DFT results

* molybdenite (molybdenum(IV) sulfide) in No. 194, point defect Ni$_\text{i}$: HSE06 (remark: a lower state may be missing; a further charge may be stable; this method missed its lab check) most positive stable charge state 1 e, lowest charge state that is stable 0.00 e
* an adlayer of SiH3 on W(110), 1.14 nm² cell: RPBE//rev-vdW-DF2 (remark: lies above a mixture of thinner and denser layers in rev-vdW-DF2) average formation energy per adsorbed species at 1.8 per square nanometre, relative to SiH$_{4}$ and H$_{2}$ in the gas phase -1.90 eV, average formation energy per adsorbed species at 2.6 per square nanometre, relative to SiH$_{4}$ and H$_{2}$ in the gas phase -1.87 eV
* scission of surface-bound Ni(CO)$_{3}$ into surface-bound Ni(CO)$_{2}$ and CO on the Al/Ni termination of NiAl(110): harmonic transition-state theory on RPBE//rev-vdW-DF2 log10 of the rate constant of the forward reaction in s⁻¹ at 200 °C 9.7, log10 of the rate constant of the forward reaction in s⁻¹ at 300 °C 10.2, log10 of the rate constant of the forward reaction in s⁻¹ at 400 °C 10.6, log10 k$_{b}$ (s⁻¹ per site, unit coverages) at 300 °C 8.5
* initially clean Pt(110) after adsorption of 2.3 Cl atoms per nm², reaction HCl(g) → Cl(surface) + 1/2 H2(g), in-plane supercell area: 0.87 nm2: r²SCAN+rVV10 (remark: this method missed its lab check; its electronic state is in doubt; r2SCAN+rVV10's magnetism here may be an artefact) mean energy of reaction for building up this coverage from zero -1.23 eV
* bare cubic TaN(100), distorted, surface Ta atom (bonded to 5 N, and to Cl of the adsorbate; 0.6 Å below the adsorbate-free surface's top heavy atom; one of 2 alike) beside reacted SiH2Cl2 (split into ClH2Si (on Ta) and Cl (on Ta)), coverage 0.65 per nm²: PBEsol ΔSCF on r²SCAN+rVV10 geometries (remark: its lab check passed, but had no case like this; the thin slab distorts; the surface is metastable, as it has a lower form; the slab is probably too thin, so it may be 0.4 eV off; its calibration, in a metal, may not carry over; other products may be lower) E$_{B}$(Ta 4f7/2) (E$_{F}$ = 0, calibrated to one experimental line) 23.78 eV
* gas-phase reaction Hf(CH3)2Cp2 + B(OH)(OSiH3)2 → Hf(OB(OSiH3)2)(CH3)Cp2 + CH4, second reactant: a molecular model of boron's hydroxyl; surface modeled: silica: ωB97X-D3(BJ) 298 K reaction entropy at 1 bar -57.1 J/(mol K), ZPE contribution to the enthalpy of reaction 1.0 kJ/mol
* amorphous In-Ga-Zn-O (In:Ga:Zn = 1:1:4), In atom (bonded to 5 O; 2.87 Å from the defect) at an O vacancy holding one H (charge +1; as H on metal; the missing O was bonded to 4 Zn; nearest metals Zn at 2.1 Å, Zn at 2.3 Å, Zn at 2.4 Å, Zn at 2.6 Å and Zn at 3.3 Å): r2SCAN (remark: such values missed their lab check, which had only other elements; a learned potential made the glass; includes a lasting rearrangement of the glass) QCC C_Q for In-115 -212 MHz, electric field gradient asymmetry parameter 0.24
* gaseous CaCl, name: calcium monochloride: binary-encounter-Bethe (BEB) theory on Hartree-Fock orbitals with an ωB97M-V threshold (remark: not checked against measurements) electron-impact TICS at 50 eV 8.32 Å², electron-impact TICS at 70 eV 7.88 Å², electron-impact TICS at 100 eV 7.01 Å², electron-impact TICS at 200 eV 4.94 Å², electron-impact TICS at 500 eV 2.66 Å², electron-impact TICS at 1000 eV 1.56 Å²
* the gas-phase reaction Si(CH3)3(N(CH3)2) + cyclo[OSiH2OSiH2] → Si(CH3)3(OSiH2OSiH2N(CH3)2), second reactant: a molecular model of a siloxane ring of two Si; surface modeled: silica: ωB97M-V//ωB97X-D3(BJ) Eckart tunneling correction factor for the highest transition state at 100 °C 1, Eckart tunneling correction factor for the highest transition state at 200 °C 1, Eckart tunneling correction factor for the highest transition state at 300 °C 1, Eckart tunneling correction factor for the highest transition state at 400 °C 1
* elementary step SiCl$_{3}$N(C(CH$_{3}$)(NCH$_{3}$))(CH$_{3}$)* → SiCl$_{2}$N(C(CH$_{3}$)(NCH$_{3}$))(CH$_{3}$)* + Cl* on the nickel-terminated (100) surface of δ-Ni$_{2}$Si (lattice parameters b < a < c): rev-vdW-DF2 (remark: this method missed its lab check; DFT didn't follow the whole path) apparent activation barrier, referenced to the gas-phase reactant -1.13 eV
* H at the Σ5 (210)[001] symmetric tilt grain boundary in fcc Ir, interstitial segregant, 1.21 atoms/nm² of boundary: PBEsol + spin-orbit coupling + Landauer transport (remark: the same calculation in r2SCAN missed its lab check on pure metals' clean boundaries; may not be converged) solute-induced increase in specific grain boundary resistance -0.008 fΩ m², area-normalized resistance 0.490 fΩ m², average electron reflection coefficient 48.9 %, ballistic Landauer conductance per unit area 0.9982 ×10¹⁵ S/m²
* clean Si0.25Ge0.75(001)-2×1, band of the antisymmetric Si-H stretch of SiH3 bonded to Si (one mode per cell) at the reacting site after the step SiH4(g) → SiH3* + H* (at the two atoms of one dimer (bare Si and bare Si)), slab model with a cell area of 2.5 nm²: PBEsol (remark: the product may have lower forms) mean bond length ⟨r⟩ of the stretching bonds 1.500 Å